DFT results

Formula; Symmetry; System; Method; Remark; Result
the aqueous oxidation of the Si-H bond of SiH(GeH3)2-H (a cluster model of SiGe) by H2SO5; -; 3 further explicit waters, etchant at 1 mol/L, its parts already together, one-step oxidation; ωB97M-V/SMD//B3LYP-D4; "this method missed its lab check; probably too high, as this functional overestimates saddles with a long O-O bond"; ΔG‡ (separated-reactant reference), Si-O and H-O formation with Si-H and O-O rupture and H transfer, 25 °C 139.3 kJ/mol
amorphous oxide of In and Zn in the atomic ratio 5:1; -; Zn atom (bonded to 4 O at 1.92 to 2.08 Å), defect-free, quenched sample 7; r²SCAN with semicore states; "such values missed their lab check; a learned potential made the glass; the sign means little, as η is near 1"; ⁶⁷Zn NMR quadrupolar coupling parameter C_Q 30.5 MHz
α-Al2O3; R-3c; Y on Al's site next to interstitial O, charge -1, spin 1/2, about C1 symmetry, nucleus: Y with 7 O at 2.09 to 2.30 Å, part of the defect, 3.87 Å from the atom with the most spin; DD-PBE0 on HSE06 geometries; this charge is never the stable one; local spin population from Voronoi analysis 0.011 electrons
H2PO4⁻-induced splitting of the Si–N bond of the water-solvated silicon nitride cluster Si(NH2)2F-N(SiH3)2; -; 3 further explicit waters, etchant at 1 mol/L, associative path; PBE0-D3(BJ)/SMD//B3LYP-D4; this method missed its lab check; "Gibbs free energy of the reactant complex relative to the separated reactants at 25 °C 12.9 kJ/mol; first transition-state free energy with respect to infinitely separated reactants (silicon–oxygen bond formation and hydrogen transfer, 25 °C) 30.1 kJ/mol; G(first intermediate, adduct) − G(separated reactants) at 25 °C -16.4 kJ/mol; G(TS2) − G(separated reactants) for H transfer at 25 °C -6.5 kJ/mol; free energy of intermediate 2 (an adduct) with respect to the isolated reactants at 25 °C -22.0 kJ/mol; TS3 free energy relative to the reactants at infinite separation (Si-O bond-forming step with H transfer, T = 25 °C) 0.1 kJ/mol"
amorphous In-Ga-Zn oxide (In:Ga:Zn = 4:1:1); -; In atom (bonded to 5 O at 2.06 to 2.41 Å), defect-free, quenched sample 5; LAK on r²SCAN geometries; "such values missed their lab check, which had only other elements; a learned potential made the glass; the sign means little, as η is near 1"; quadrupole coupling constant C_Q of ¹¹⁵In 205 MHz
zinc-blende InP; -; carbon at an interstitial site (C_i), neutral, 2 unpaired electrons, 1e20 defects/cm³; PBEsol (partly with r²SCAN force constants) + T-matrix and Boltzmann transport; "the same calculation in r2SCAN missed its lab check; leaves out scattering by the defect's spin or reorientation"; lattice thermal conductivity at 300 K with defect scattering from force-constant changes only (defect mass neglected) 19.4 W/mK
F-43m GaAs containing 6.9×10²⁰ cm⁻³ of Mn_Ga defects (3.12% of Ga sites); -; periodic array of neutral dopants, at the undoped r2SCAN lattice, site symmetry -43m, no spin-orbit coupling; LAK on r²SCAN geometries; not checked against measurements; "doping-induced valence band edge shift (aligned at the host cores) 0.095 eV; remaining spectral weight at the top of the valence band 78 %; atom-projected weight of Mn at the valence band edge EV 8.4 %; exchange splitting of the valence band maximum (minority minus majority spin) -0.328 eV; conduction-band shift ΔEc relative to the undoped crystal, aligned at the host cores 0.056 eV; band-unfolding weight of the CBM state 91 %"
hexagonal La2O3; -; aluminum–zirconium defect pair (AlLa–ZrLa), charge -1, C1 symmetry, local vibrational mode: the highest of 4 found about its light atoms, mainly a stretch of O-Al; RPBE at r²SCAN's lattice; its lab check passed, but had no case like this; harmonic vibrational frequency 705 cm-1